Computed values

Task: estimate the r2SCAN+D3(BJ) result for a two-dimensional (2D) nanosheet of HfSn₂S₂Se₄ (space group C2/m) (1L).
Answer: E_vac − E_CBM 5.52 eV

Q: What does DFT-r2SCAN give for a neutral iodine vacancy (site 2 of 2) in a sheet of ZrI₂ (calculated in a cell of 36 atoms)?
A: The E_vac − E_CBM is 3.68 eV.

Q: What does rMS-RPBEl give for a neutral copper vacancy in a sheet of CuF₃ (calculated in a cell of 32 atoms)?
A: The E_vac − E_CBM is 8.63 eV.

Task: estimate the DFT-PBEsol result for the (112̄0) surface of Ta₂RuNiSi₂ (space group R3m) (4.1 Å thin film).
Answer: E_vac − E_CBM 4.36 eV

Q: What does DFT-PBEsol give for the (100) surface of AgAlO₂ (space group Pna2₁) (10.7 Å thin film)?
A: The E_vac − E_CBM is 4.89 eV.

Q: What does PBEsol+D3(BJ) give for a two-dimensional (2D) nanosheet of In₂Si₂P₃Br₃ (remark: doubtful)?
A: The E_vac − E_CBM is 4.08 eV.

Task: estimate the HISS result for the (010) surface of Cd₃Zn₂SeTe₄ (space group Imm2) (4.4 Å thin film).
Answer: E_vac − E_CBM 3.32 eV

Task: estimate the HSE06+D3 result for a two-dimensional (2D) nanosheet of InClBr₂ (space group C2) (1L).
Answer: E_vac − E_CBM 3.84 eV

Task: estimate the DFT-PBEsol result for the (110) surface of Sr₄O₃F₂ (space group C2/m) (10.2 Å thin film).
Answer: E_vac − E_CBM 1.55 eV

Task: estimate the HISS result for the (101̄0) surface of FrKI₂ (space group R3̄m) (12.0 Å thin film).
Answer: E_vac − E_CBM 1.86 eV

Q: What does DFT-HSE06 give for the (001) surface of Cs₃H₂F (space group Immm) (13.0 Å thin film)?
A: The E_vac − E_CBM is 0.63 eV.

Task: estimate the DFT (LDA) result for the (010) surface of NaO (space group Immm) (14.5 Å thin film).
Answer: E_vac − E_CBM 2.58 eV

Q: What does DFT-PBEsol give for a neutral selenium vacancy in a sheet of Ga₂TeSe (calculated in a cell of 32 atoms)?
A: The E_vac − E_CBM is 4.61 eV.

Q: What does DFT-PBEsol give for the (010) surface of InAl2NAs2 (space group Cm) (7.5 Å film)?
A: The E_vac − E_CBM is 3.94 eV.

Q: What does r2SCAN+D3(BJ) give for the (001) surface of BiGaO3 (space group Pnma) (10.8 Å film) (remark: doubtful: the cells may differ in a second way, such as a distortion that only some of them made, so their differences needn't come from the stated change)?
A: The E_vac − E_CBM is 2.10 eV.

Q: What does rSCAN give for the (100) surface of YInSe3 (space group P21/m) (13.9 Å film)?
A: The E_vac − E_CBM is 3.87 eV.